Computed values

At the r²SCAN level, the (111) facet of Fe3Sn (space group Pm-3m, cubic) (8.6 Å slab) shows a net spin moment of 2.02 μB/atom. At the MACE-MPA-0 (machine-learned potential) level, a Rh_Al^{×} center (site 1 of 3) in Rh6CuAl5 (space group C2/m, monoclinic) (36-site supercell, all Δμ = 0 relative to the elemental phases) shows an E_f of 3.22 eV.